Calculated properties

1. triclinic C12H6Cl2N4O5 in P-1, #2: HSE calculated Eg^dir 3.07 eV, calculated band-gap energy (incl. SOC) 3.04 eV